First-principles data

crystal  space group  system  theory  lowest q = 0 optical phonon frequency ν_opt (minus sign if imaginary) [1/cm]
orthorhombic AsPRu  Pmn2_1  -0.75% uniaxial deformation along [001]  PBE  129.6
ordered W0.5Mo0.5SSe  -  two-dimensional structure, both in-plane lattice constants changed by +2.25%  PET-OMat-S (machine-learned potential)  109.0